{"compound": "amorphous In-Zn mixed oxide with a molar In-to-Zn ratio of 1:1", "system": "O atom (neighbours Zn at 1.93 Å (which has 4 O), Zn at 2.04 Å (4 O), In at 2.21 Å (5 O), In at 2.47 Å (6 O); 2.46 Å from the defect) at an O vacancy (charge 0; the missing O was bonded to 2 In and 2 Zn; nearest metals Zn at 1.7 Å, In at 1.8 Å, In at 2.1 Å, Zn at 2.3 Å and Zn at 3.0 Å)", "method": "r2SCAN", "remark": "not checked against measurements; a learned potential made the glass; with the core hole its sign may differ", "ΔE_B(O 1s, initial state) with respect to the pristine-film O average [eV]": 0.38, "defect-induced initial-state shift in the O 1s binding energy of the same atom [eV]": 0.39}
{"compound": "amorphous In-Ga oxide (In:Ga = 1:5)", "system": "O atom (bonded to 2 In and 1 Ga; 2.80 Å from the defect) at an O vacancy (charge +2; the missing O was bonded to 2 In and 2 Ga; nearest metals Ga at 1.7 Å, Ga at 2.2 Å, In at 2.5 Å, In at 2.9 Å and Ga at 3.1 Å)", "method": "r2SCAN", "remark": "not checked against measurements; a learned potential made the glass; includes a lasting rearrangement of the glass; without the cell's charged background, about 0.2 eV higher per unit of positive charge; with the core hole its sign may differ", "ΔE_B(O 1s, initial state) with respect to the pristine-film O average [eV]": -0.52, "defect-induced initial-state shift in the O 1s binding energy of the same atom [eV]": 0.13}
{"compound": "a-InGaZnO4 model prepared by cooling at 3 K/ps", "system": "O atom (neighbours Ga at 1.90 Å (which has 4 O), Ga at 1.91 Å (4 O), In at 2.31 Å (7 O), In at 2.63 Å (5 O); 2.82 Å from the defect) at an O vacancy holding two H (charge 0; as two H on metals; the missing O was bonded to 2 In and 2 Zn; nearest metals In at 2.0 Å, Zn at 2.0 Å, Zn at 2.2 Å, In at 2.7 Å and Ga at 3.3 Å)", "method": "r2SCAN", "remark": "not checked against measurements; a learned potential made the glass; with the core hole its sign may differ", "ΔE_B(O 1s, initial state) with respect to the pristine-film O average [eV]": 0.37, "defect-induced initial-state shift in the O 1s binding energy of the same atom [eV]": 0.35}
{"compound": "amorphous Ga-Zn mixed oxide with a molar Ga-to-Zn ratio of 2:1", "system": "O atom (bonded to 2 Ga and 1 Zn; 3.94 Å from the defect) at an O vacancy with one H 2.6 Å away (charge -1; as H on metal; the missing O was bonded to 3 Ga; the metals nearest to the vacant site are Ga at 1.4 Å, Ga at 1.6 Å, Ga at 2.2 Å, Ga at 3.4 Å and Zn at 3.4 Å)", "method": "r2SCAN", "remark": "not checked against measurements; a learned potential made the glass; metals trap two of the electrons; without the cell's charged background, about 0.2 eV higher per unit of positive charge; with the core hole its sign may differ", "ΔE_B(O 1s, initial state) with respect to the pristine-film O average [eV]": -0.66, "defect-induced initial-state shift in the O 1s binding energy of the same atom [eV]": -0.23}
{"compound": "non-crystalline In–Ga–Zn oxide with [In]:[Ga]:[Zn] = 3:2:1", "system": "O atom (bonded to 2 In and 1 Ga; 3.56 Å from the defect) at interstitial H (charge -1; as a hydroxyl; nearest metals In at 2.6 Å, In at 2.6 Å, Ga at 2.7 Å, In at 2.7 Å and Ga at 3.0 Å)", "method": "r2SCAN", "remark": "not checked against measurements; a learned potential made the glass; it may ionize in a larger cell; metals trap two of the electrons, and in HSE06 such forms are almost never as stable as charge +1; without the cell's charged background, about 0.2 eV higher per unit of positive charge; with the core hole its sign may differ", "ΔE_B(O 1s, initial state) with respect to the pristine-film O average [eV]": -0.08, "defect-induced initial-state shift in the O 1s binding energy of the same atom [eV]": 0.03}